Simulation summary

monoclinic CsLiBaBr4 [P21/m] by r2SCAN+rVV10 => electron effective mass me* along the b direction 0.59 m₀, electron mass 11° off the c-axis 0.74 m₀, effective mass of electrons at an angle of 11° to the normal of the (100) plane 1.2 m₀
K2SrSnTe4 [I-42m] by r2SCAN+rVV10 => calculated Eg^dir 1.20 eV, bandgap calculated with spin–orbit coupling (SOC) 1.15 eV